Calculated properties

Crystal  Symmetry  Case  Functional  Remark  Result  experiment
MgO  Fm-3m  Fe on Mg's site  HSE06 hybrid DFT  less sure for a partly filled d or f shell; a charge may not be stable; the host's gap may be too narrow; this method missed its lab check  transition level above valence band (+2/+1) 0.12 eV; transition level below conduction band (+2/+1) 6.42 eV  MgO (Fm-3m): defect level below the conduction band 3.31 eV (for Fe, donor, Fe2+/Fe3+ on Mg site, thermal ionisation, bulk), defect level below the conduction band 3.31 eV (for Fe, donor, Fe2+ to Fe3+ on Mg site, thermal ionisation, bulk)
wurtzite GaN  P6_3mc, #186  Si_{N}, net magnetization 1 μB (q = +4), 0 μB (q = +3), metastable geometry for q = +4  r2SCAN meta-GGA  it has rearranged away from the named sites; one charge is never the lowest (negative U); the same atoms are lower as another defect; an unsure charge correction; this method missed its lab check  transition level above valence band (+4/+3) 0.14 eV; transition level below conduction band (+4/+3) 2.23 eV  -
monoclinic O2Zr  P2_1/c, #14  Rh_{Zr}, total spin moment of 1 μB in the 0 charge state and 0 μB in the -1 charge state  DD-r²SCAN  -  transition level above valence band (0/-1) 2.15 eV; transition level below conduction band (0/-1) 3.86 eV  -
A-type La2O3  -  Al_{La}, total spin moment of 0 μB in the 0 charge state and 1 μB in the -1 charge state  r2SCAN meta-GGA  this method missed its lab check  transition level above valence band (0/-1) 4.05 eV; transition level below conduction band (0/-1) 0.18 eV  -
In_ad on free-standing ML h-BN  -  -  HSE06 hybrid DFT  the electrons may not be bound; a charge is only barely stable; such values missed their lab check  transition level above valence band (0/-1) 5.60 eV; transition level relative to the vacuum level (0/-1) -0.97 eV  -
vacancy on the Mo sublattice paired with a neighbouring H adatom in free-standing monolayer 2H-MoSe2  -  -  r²SCAN+rVV10  such values missed their lab check  transition level above valence band (-1/-2) 1.84 eV; transition level below conduction band (-1/-2) -0.27 eV; transition level relative to the vacuum level (-1/-2) -3.74 eV  -
HfZrO4  Pc  F on O's site next to W on Hf's site, an ordered alloy, in its lowest form at each charge  r2SCAN meta-GGA  not checked against measurements  transition level above valence band (0/-1) 3.87 eV; pressure coefficient of the transition level's height above the valence band (0/-1) 11 meV/GPa; pressure coefficient of the transition level's depth below the conduction band (0/-1) 2 meV/GPa  -
C  Fd-3m  Cu on C's site, in its lowest form at each charge  DD-r²SCAN  -  transition level above valence band (0/-1) 2.88 eV; pressure coefficient of the transition level's height above the valence band (0/-1) 2 meV/GPa; pressure coefficient of the transition level's depth below the conduction band (0/-1) 3 meV/GPa  -